DFT results

Calculations on fluorite-type silicon dioxide with non-SCC DFTB (tight binding) yield an energy difference ΔE relative to the anatase polymorph of 1283 meV/atom.